With DFT-HSE06, we obtain for an interstitial C atom close to the interface between Al<sub>2</sub>O<sub>3</sub> and 4H-SiC(0001) (5.4 Å into 4H-SiC from interface 2, C face (000-1) of 4H-SiC against Al<sub>2</sub>O<sub>3</sub>, bonded to 1 C + 2 Si at charge +2 and to 4 Si at charge -2) (remark: one site in one model; this method missed its lab check) an isotropic part of the C-13 hyperfine tensor on the atom with the most spin, charge state +1 of 48.1 MHz.
With DFT-HSE06, we obtain for C_Si near the 4H-SiC(11-20)/SiO<sub>2</sub> interface (interface 1, site 0.9 Å inside 4H-SiC, with 3 C and 1 O nearest neighbours bonded) (remark: one site in one model; this method missed its lab check) an isotropic part of the C-13 hyperfine tensor on the atom with the most spin, charge state -1 of 108.9 MHz.